First-principles data

r2SCAN meta-GGA gives the (011) Cs$_{2}$Ba$_{4}$CuZn$_{4}$Ge$_{4}$Si$_{25}$ surface (P1, #1) an E$_{surf}$ of 0.8 J m-2.
r2SCAN meta-GGA predicts that the (11-20) surface of ScFe3Si2 (P6/mmm) has an E$_{surf}$ of 2.2 J m-2.
DFT (PBEsol) predicts that the (101) Rh$_{3}$In$_{5}$SiTe surface (Fmm2, #42) has an E$_{surf}$ of 1.0 J m-2.
r²SCAN+rVV10 gives the (310) ZnPd$_{3}$F$_{8}$ surface (Cmmm, #65) an E$_{surf}$ of 0.8 J m-2.
r²SCAN+rVV10 predicts that the (001) CsAcO$_{2}$ surface (P4/nmm, #129) has an E$_{surf}$ of 0.4 J m-2.
r2SCAN meta-GGA gives the (001) surface of inverse spinel MgGa2O4 (Imma) (remark: may be polar) an E$_{surf}$ of 2.1 J m-2.
r2SCAN meta-GGA gives the (001) Ti$_{2}$Ni$_{4}$Pd$_{5}$Zn surface (P4/mmm, #123) an E$_{surf}$ of 1.9 J m-2.
r2SCAN meta-GGA gives the (511) La$_{4}$NiAg surface (F$\bar{4}$3m, #216) (no spin) an E$_{surf}$ of 0.9 J m-2.
r2SCAN meta-GGA gives the (0001) ScGe$_{4}$Te$_{2}$ surface (R$\bar{3}$m, #166) an E$_{surf}$ of 0.0 J m-2.
r2SCAN meta-GGA predicts that the (110) ZnAu$_{2}$GeO$_{4}$ surface (I$\bar{4}$2d, #122) has an E$_{surf}$ of 0.8 J m-2.
r2SCAN meta-GGA gives the (001) SrMgCdP$_{2}$ surface (P2$_{1}$/m, #11) an E$_{surf}$ of 0.7 J m-2.
r2SCAN meta-GGA gives the (113) RuGaAl surface (Fdd2, #43) (remark: may be polar) an E$_{surf}$ of 1.9 J m-2.